DFT results

Task: estimate the MACE-MPA-0 (machine-learned potential) result for Ba₄O₁₂SnZr₃ in P4/mmm (ε_biax = +2% in the (001) plane, all other strains zero) (remark: without LO-TO splitting).
Answer: highest-frequency Γ mode without LO–TO splitting 704 1/cm

Q: What does MACE-MPA-0 (machine-learned potential) give for CrN₂Ta in P3m1?
A: The E_f is -0.68 eV/atom.